{"compound": "monoclinic PdNiGeSi", "space_group": "Pm", "method": "MACE-MPA-0 (machine-learned potential)", "lowest optical phonon at the zone centre (negative if imaginary) [cm⁻¹]": 98.26}
{"compound": "orthorhombic Bi2WO6", "space_group": "Aea2", "system": "-0.8% uniaxial deformation along [001]", "method": "PBEsol", "remark": "doubtful", "electron effective mass [m_e]": 1.44}
{"compound": "BaSr2Mn6O12", "space_group": "P3", "method": "PBE+U", "formation energy [eV/atom]": -2.28}
{"compound": "orthorhombic Ag3Hg3Sn2", "space_group": "Pmm2", "method": "PBE", "density of states within about 0.2 eV of the Fermi level [states/eV per atom]": 0.330}